Simulation summary

Mg₃PtAl₃Si₂ (space group P6̄2m)
functional: DFT (PBEsol)
lowest Γ-point phonon frequency excluding acoustic modes (imaginary reported as negative): 133.7 cm-1
phonon contribution to the basal-plane electrical resistivity at 300 K: 13.71 micro-ohm cm
phonon-induced electrical resistivity in the c direction at 300 K: 8.505 micro-ohm cm
total EPC strength λ: 0.193
300 K electron mean free path: 20.63 nm

SrMg₂Ti₂O₇ (space group Imm2), -1% [100] uniaxial strain
functional: DFT (PBEsol)
lowest Γ-point phonon frequency excluding acoustic modes (imaginary reported as negative): -70.54 cm-1
one-third of the trace of the high-frequency dielectric tensor: 4.977
polarization-averaged long-wavelength refractive index: 2.231

ScHf4Ti (space group Amm2)
functional: DFT (r2SCAN)
lowest Γ-point phonon frequency excluding acoustic modes (imaginary reported as negative): 93.66 cm-1

ordered In₀.₅Al₀.₅P (space group P4̄m2), P = 1.5 GPa
functional: hybrid DFT (HSE06)
lowest Γ-point phonon frequency excluding acoustic modes (imaginary reported as negative): 64.02 cm-1

MgCd₂ZnSe₄ (space group Pm), P = 2 GPa
functional: DFT (r2SCAN)
lowest Γ-point phonon frequency excluding acoustic modes (imaginary reported as negative): 29.29 cm-1
one-third of the trace of the high-frequency dielectric tensor: 5.705
polarization-averaged long-wavelength refractive index: 2.388

Bi₂O₂S (bismuth oxysulfide) (space group C2/c)
functional: DFT (PBEsol)
lowest Γ-point phonon frequency excluding acoustic modes (imaginary reported as negative): 54.02 cm-1
one-third of the trace of the high-frequency dielectric tensor: 10.30
polarization-averaged long-wavelength refractive index: 3.210

OF₂ (oxygen difluoride) (space group I4₁/amd), P = 1 GPa
functional: r²SCAN+D3(BJ)
lowest Γ-point phonon frequency excluding acoustic modes (imaginary reported as negative): 18.27 cm-1

KRb2P (space group Fm-3m)
functional: DFT (PBEsol)
lowest Γ-point phonon frequency excluding acoustic modes (imaginary reported as negative): 62.85 cm-1
ne − no: 0.000

ScAu₂Sn (space group I4/mmm)
functional: PET-OMAD-S (machine-learned potential)
remark: doubtful
lowest Γ-point phonon frequency excluding acoustic modes (imaginary reported as negative): 77.91 cm-1

SrPdSi₃ (space group I4mm)
functional: hybrid DFT (HSE06)
lowest Γ-point phonon frequency excluding acoustic modes (imaginary reported as negative): 128.1 cm-1

Zn₄SSeTe₂ (space group Cm), -1.5% [010] uniaxial strain
functional: Stillinger-Weber (force field)
lowest Γ-point phonon frequency excluding acoustic modes (imaginary reported as negative): 78.35 cm-1

MgPd₃Ni₂ (space group P3̄m1)
functional: DFT (r2SCAN)
lowest Γ-point phonon frequency excluding acoustic modes (imaginary reported as negative): 86.42 cm-1

γ-gallium selenide, -1% [11̄00] uniaxial strain
functional: SevenNet-l3i5+D3(BJ) (machine-learned potential)
lowest Γ-point phonon frequency excluding acoustic modes (imaginary reported as negative): 46.15 cm-1

AgAu2InSb2 (space group P-4m2)
functional: DFT (PBEsol)
lowest Γ-point phonon frequency excluding acoustic modes (imaginary reported as negative): 19.53 cm-1

ZrNb₃C₃ (space group R3m)
functional: DFT (PBEsol)
lowest Γ-point phonon frequency excluding acoustic modes (imaginary reported as negative): 78.28 cm-1

CuCdAlTe₃ (space group Cm)
functional: GAM
lowest Γ-point phonon frequency excluding acoustic modes (imaginary reported as negative): 43.00 cm-1

CaAgZnSi₂ (space group I4̄m2), ε_biax = -1.5% in the (001) plane
functional: hybrid DFT (HSE06)
lowest Γ-point phonon frequency excluding acoustic modes (imaginary reported as negative): 102.2 cm-1

RbLuIn2I6 (space group R3)
functional: hybrid DFT (HSE06)
lowest Γ-point phonon frequency excluding acoustic modes (imaginary reported as negative): 24.90 cm-1

Ti₂N (dititanium nitride) (space group P3̄m1)
functional: GFN1-xTB (tight binding)
lowest Γ-point phonon frequency excluding acoustic modes (imaginary reported as negative): 174.3 cm-1

Ba2WO5 (space group Pnma), +2.4% uniaxial strain along [100]
functional: DFT (r2SCAN)
lowest Γ-point phonon frequency excluding acoustic modes (imaginary reported as negative): -48.89 cm-1
one-third of the trace of the high-frequency dielectric tensor: 4.177
polarization-averaged long-wavelength refractive index: 2.044

KMgCuSe₂ (space group P2/c), P = 2 GPa
functional: DFT (r2SCAN)
lowest Γ-point phonon frequency excluding acoustic modes (imaginary reported as negative): -50.80 cm-1
one-third of the trace of the high-frequency dielectric tensor: 4.773
polarization-averaged long-wavelength refractive index: 2.185

Cu₂MgSiSe₂Te₂ (space group Fmm2)
functional: DFT (PBEsol)
lowest Γ-point phonon frequency excluding acoustic modes (imaginary reported as negative): 43.35 cm-1

BaBiBS4 (space group C2/m)
functional: DFT (PBEsol)
lowest Γ-point phonon frequency excluding acoustic modes (imaginary reported as negative): -34.38 cm-1
one-third of the trace of the high-frequency dielectric tensor: 7.525
polarization-averaged long-wavelength refractive index: 2.743

ZrMoS₄ (space group Pmmn), +1.2% [100] uniaxial strain
functional: r²SCAN+D3(BJ)
lowest Γ-point phonon frequency excluding acoustic modes (imaginary reported as negative): 25.96 cm-1